Simulation summary

ZnMg3S4 (P-43m) | WC | Poisson's ratio (Hill average) 0.257 | longitudinal speed of sound in a polycrystal 4.607 km/s | transverse speed of sound in a polycrystal 2.634 km/s | elastic Debye temperature 296.8 K
PtCo4Pd (P3m1) | MACE-MPA-0 (machine-learned potential) | volume 13 Å³/atom
NaLi2LaBi2 (P-3m1) | DFT (PBEsol) (remark: without LO-TO splitting) | highest zone-center phonon frequency 336 cm-1
rhombohedral S7O6F30 (R-3) | r2SCAN+rVV10 | formation energy -1.7 eV/atom